Within r2SCAN meta-GGA, MoTiY2O8 (space group I-4, no. 82) is found to have a calculated minimum direct band gap of 2.834 eV.